First-principles data

Compound; Space group; Case; Functional; Remark; Result
(101) surface of α-cristobalite SiO2 with a single-silanol density of 4.9 nm⁻²; -; "C atom (in C4H10AlO4; bonded to 3 H and C; one of 2 alike) of the adsorbed product of the step O-AlMe(OiPr)* + O3 → O-Al(OiPr)(CH2-OOOH)* (earlier: AlMe2(OiPr) monomer binds at O-H and loses Me as CH4), areal coverage of 0.61 per square nanometer"; r2SCAN ΔSCF on r2SCAN+rVV10 geometries; "not checked against measurements; the product may have lower forms"; "core-level C 1s binding-energy shift (relative to C bonded to 3 H and C in gaseous AlMe2(OiPr)) -0.33 eV; initial-state part of the C 1s shift (relative to C bonded to 3 H and C in gaseous AlMe2(OiPr)) 0.38 eV; final-state (screening) part of the C 1s shift (relative to C bonded to 3 H and C in gaseous AlMe2(OiPr)) -0.71 eV"
gaseous MgCp(NHMe); -; name: (cyclopentadienyl)(methylamido)magnesium; ωB97M-V without VV10//ωB97X-D3(BJ); -; dipole moment 0.92 D
gas-phase dissociative ionization e⁻ + InH2(OMe) → InH(OMe) + H⁺ + 2 e⁻; -; -; CCSD(T)//ωB97X-D3(BJ); not checked against measurements; thermochemical threshold energy at 0 K 16.56 eV
the reaction CO2* → CO* + O* on Ru/Si-terminated CsCl-type RuSi(110); -; -; rev-vdW-DF2; -; "C-O distance in the transition state (breaking bond) 1.61 Å; magnitude of the transition state's imaginary frequency (rigid slab) 227 cm-1; net Bader charge on the adsorbate in the transition state -1.21 e; zero-point correction to the forward barrier -0.06 eV"
amorphous HfO2 with 6.7 OH/nm²; -; "reaction [C4H10O3P]H* + Hf(NEtMe)4 → [C4H10O3P]Hf(NEtMe)3* + HNEtMe (Hf(NEtMe)4 = tetrakis(ethylmethylamido)hafnium) at a full inhibitor layer of butylphosphonic acid (bound by BuPO3H2 + OH* → PC4H10O3* + H2O; 3.3 per nm²), cell footprint 1.19 nm², gas pressure set to 10 Pa"; transition-state theory on r2SCAN+rVV10; "not checked against measurements; from a constrained structure, not a true saddle; one patch of a glass that a learned potential made; with estimated vibrations"; "Arrhenius activation energy of the reaction from the adsorbed state (250 °C) 0.49 eV; log10 of the prefactor of the reaction from the adsorbed state in s⁻¹ (250 °C) 9.4; log10 of the rate constant of the reaction from the adsorbed state in s⁻¹ (250 °C) 4.6; log10 of the reverse rate constant in s⁻¹ (250 °C) 1.6; log10 of the reaction probability per collision (250 °C) -9.2"
an adlayer of AlCl on Al-terminated Al3Ti(110); -; 1.4 nm² cell; rev-vdW-DF2; not checked against measurements; "mean adsorption energy per adsorbate (negative if bound) (0.7 per nm²) -2.07 eV; mean adsorption energy per adsorbate (negative if bound) (2.9 per nm²) -2.03 eV; mean adsorption energy per adsorbate (negative if bound) (5.7 per nm²) -1.99 eV; mean adsorption energy per adsorbate (negative if bound) (7.1 per nm²) -1.97 eV; mean adsorption energy per adsorbate (negative if bound) (10.0 per nm²) -1.80 eV"
titanium(III) nitride; Fm-3m; chlorine atoms randomly occupying nitrogen lattice sites, 12.0 defects per 100 lattice sites, i.e. 24% of the N sublattice, static lattice, directionally averaged; PBEsol + Kubo-Greenwood; not checked against measurements; "residual resistivity 114 μΩ cm; residual resistivity per defect concentration 9.5 μΩ cm per % of sites"
amorphous In-Ga-Zn oxide (In:Ga:Zn = 5:1:3); -; Zn atom (bonded to 4 O at 1.93 to 2.03 Å), defect-free, quenched sample 4; HSE06 on r2SCAN geometries; "such values missed their lab check; a learned potential made the glass"; quadrupole coupling C_Q of ⁶⁷Zn 22.3 MHz
the reaction Ru(dmpd)2* + H* → Ru(dmpd)* + Hdmpd* on Ru(10-15); -; Hdmpd: 2,4-dimethyl-1,3-pentadiene, dmpd: 2,4-dimethylpentadienyl; optB88-vdW//rev-vdW-DF2; "the same calculation in rev-vdW-DF2 missed its lab check; only an estimate, as no saddle converged"; activation barrier from the separately adsorbed reactants 1.46 eV
β-trisilicon tetranitride; -; C_i, spin magnetic moments of 1 and 0 μB in charge states -1 and -2, respectively, metastable in charge state -2; DFT-r2SCAN; "one vibration describes it poorly; such barriers missed their lab check, and real ones can be far lower"; "classical capture barrier from the configuration-coordinate curves (electron capture at charge -1) 0.64 eV; Marcus capture barrier (electron capture at charge -1) 0.06 eV; Marcus capture barrier (hole capture at charge -2) 0.72 eV"
In2O3 (Ia-3) doped on O sites at an atomic ratio F/(F + O) = 4.17% (1.9×10²¹ cm⁻³); -; neutral dopants arranged periodically, fixed undoped r2SCAN cell, without spin-orbit interaction; LAK on r2SCAN geometries; not checked against measurements; "band velocity relative to the undoped band's (corrected for the array's band folding, at the Fermi surface) 1; spectral weight kept by the unfolded band (at the Fermi surface) 98 %; share of the band on F (at the Fermi surface) 1.0 %; share of the band on the replaced atom before doping (at the Fermi surface) 1.9 %"
the aqueous cleavage of the Si-O bond of Si(CH3)(OH)2-OH (a cluster model of a low-k organosilicate) by HF; -; 3 further explicit waters, etchant at 1 mol/L, associative path; DLPNO-CCSD(T)/CBS//B3LYP-D4 plus ωB97M-V/SMD solvation; this method missed its lab check; "Gibbs energy of the reactant complex relative to the separated reactants (25 °C) 21.9 kJ/mol; Gibbs energy of the first transition state relative to the separated reactants (Si-F forms and H transfer, 25 °C) 81.1 kJ/mol; Gibbs energy of the first intermediate relative to the separated reactants (adduct, 25 °C) 73.6 kJ/mol; Gibbs energy of the second intermediate relative to the separated reactants (adduct, 25 °C) 32.5 kJ/mol; Gibbs energy of the third intermediate relative to the separated reactants (adduct, 25 °C) 29.0 kJ/mol; Gibbs energy of the product complex relative to the separated reactants (25 °C) -6.2 kJ/mol"